Simulation summary

When Ru4 Ta3 Ti1 (I4/mmm) is calculated with PET-OMat-S (machine-learned potential), the elastic constant C44 is 69.12 GPa, the Poisson's ratio (Hill average) is 0.358, the longitudinal speed of sound in a polycrystal is 5.046 km/s, the transverse speed of sound in a polycrystal is 2.375 km/s and the elastic Debye temperature is 318.1 K.